Simulation summary

[r2SCAN+rVV10] LiF(100), top Li atom (originally bonded to 5 F) carrying 1 CO, 1.18 nm² cell: atoms-in-molecules (AIM) Bader charge of Li = 0.91 e, Σq_Bader over the ligands = -0.01 e, distance the Li atom is displaced outwards = 0.06 Å, d_min(Li–surface) = 1.98 Å, number of bonds still linking the Li atom to the surface = 5